At the r2SCAN+rVV10 level, K5CuSb2 (potassium copper antimonide) [R-3m] shows a theoretical band-gap energy of 1.33 eV.